Computed values

Within DFT-HSE06, Cu3TlS2 in C2/m is found to have a theoretical Eg^dir of 1.372 eV.

Within SOGGA, an atomically thin sheet of PtTeCl2 is found to have an E_vac − E_CBM of 5.25 eV.

Tin-site magnesium (MgSn) in SnInAu in P4_2/mmc (1 out of 8) was studied in r2SCAN+SOC, where its mean density of states in a window of roughly ±0.4 eV centred on EF equals 0.335 states/eV per atom.

NdRu2Ge2 in I4/mmm was studied in DFT-HSE06, where its mean density of states in a window of roughly ±0.2 eV centred on EF equals 0.343 states/eV per atom.

Within BLYP, CsMoO3 in P21/m is found to have a maximum local spin moment of 0.829 Bohr magnetons.

Within MS-PBEl, the (100) surface of Ba2O in P4/nmm (7.6 Å film) is found to have a mean density of states in a window of roughly ±0.2 eV centred on EF of 1.041 states/eV per atom.

The (010) surface of CdHg2Zn2Te5 in R3m (8.9 Å film) was studied in DFT (LDA), where its IP equals 5.33 eV.

Zr3GeSi in Cmmm was studied in DFT-r2SCAN, where its formation energy equals -0.92 eV/atom.